- Cs4GeO4 (P-1): the study of doping limits (r2SCAN, against HSE06's band edges) n-type doping limit below the conduction-band bottom 0.30 eV
- Ca2RuH6 (Fm-3m, #225): the study of doping limits (r2SCAN, against HSE06's band edges) n-type doping limit below the conduction-band bottom -0.35 eV, p-type doping limit above the valence-band top 1.28 eV, higher doping limit 1.28 eV